At the B3LYP-D4/C-PCM level, the intermediate in the aqueous cleavage of the Sb-O bond of Sb(OH)2-OSb(OH)2 (a cluster model of the native oxide of a III-V compound of Sb) by H2O2 (keeping its O-O bond) (3 further explicit waters, etchant at 1 mol/L, associative path; at this point: adduct) shows a Sb-O distance (bond to the leaving group) of 2.421 Å.